r2SCAN+D3(BJ) run on 2H-WSe2, applied [1-100]–[11-20] shear of +6.75% finished: E_strained − E_unstrained = 23.60 meV atom⁻¹, shear component of the stress tensor = 5.427 GPa
OFR2 run on IrPt2Cu (Pmmm) finished: mean atomic volume = 14.1 Å³/atom
SOGGA run on GeSi10C (P3m1) finished: bulk modulus B0 = 98 GPa
DFT (r2SCAN) run on MgAgInTe3 (Cm), same cell size and shape as MgAgGaTe3 (remark: without LO-TO splitting) finished: highest Γ-point phonon frequency = 286 1/cm
hybrid DFT (HSE06) run on La3AlS (Pm-3m) finished: mean atomic volume = 32.8 Å³/atom
hybrid DFT (HSE06) run on CaYPt4Zn2 (P-6m2) finished: calculated band gap = 0.00 eV
Hartree-Fock run on Na3WO3F3 (R3) (remark: without LO-TO splitting) finished: highest Γ-point phonon frequency = 1045 1/cm
DFT (PBEsol) run on Pb5SSe3Te (I4mm), uniaxial strain ε = -1.5% along [001] finished: minimum optical phonon frequency ω_min at the Γ point (imaginary modes negative) = -42.11 1/cm
vdW-DF-cx run on Cu2Al2TeSeS2 (P1) (remark: doubtful: it includes the strain energy of another functional's geometry) finished: alloy formation enthalpy from the C2 parent compounds Cu2Al2SeS3 and Cu2Al2Te3Se = 21.84 meV atom⁻¹
DFT (PBEsol) run on GeSn6C (P3m1) finished: bulk modulus B0 = 50 GPa
PET-OMAD-S (machine-learned potential) run on Cr6O (P-31m) finished: minimum optical phonon frequency ω_min at the Γ point (imaginary modes negative) = 70.17 1/cm
hybrid DFT (HSE06) run on LiMgPtAs (F-43m) finished: ΔHf = -0.70 eV atom⁻¹